Calculated properties

At the GAM level, Sc₄SnTe₃ (Pm3̄m) shows a mean atomic volume of 26.2 Å³/atom.
According to PBEsol, CoSnF₆ (I4/m) (non-spin-polarized) has an electronic density of states near the Fermi level (within about 0.4 eV) of 0.462 states/eV per atom and an energy difference ΔE relative to the calculation started from ferromagnetic (FM) order of 784.1 meV per Co atom.
At the N12 level, V₄Mo₃ (I4/mmm) shows a mean atomic volume of 14.0 Å³/atom.
At the r²SCAN level, Ag₂ZnSiSSe₃ (Cm) (-1.2% (001) biaxial strain) shows a length of lattice vector a of 10.71 Å, a lattice constant b of 8.141 Å, a c of 8.500 Å, a ρ of 5.186 g/cm³, an average nearest-neighbor distance of 2.328 Å and a shortest bond length from Se to its first coordination sphere of 2.231 Å.
At the rev-vdW-DF2 level, ZnAl₂GeO₆ (P3̄m1) shows a single-crystal elastic constant C44 of 29.81 GPa and a Poisson's ratio from the Hill-averaged bulk and shear moduli of 0.253.
According to r²SCAN, GaAl₃N₂P₂ (P3m1) (-1.5% (112̄0) biaxial strain) has a length of lattice vector a of 3.472 Å, a c of 11.36 Å, a ρ of 3.325 g/cm³, an average nearest-neighbor distance of 2.046 Å, a shortest bond length from Al to its first coordination sphere of 1.881 Å and a maximum distance from Al to its first-shell neighbors of 2.325 Å.
According to PBEsol, MgCd₄Zn₂Te₇ (Imm2) has an E_f of -0.44 eV per atom.
At the rMS-RPBEl level, NbRu₂Al₃ (P4/mmm) shows a mean atomic volume of 14.5 Å³/atom.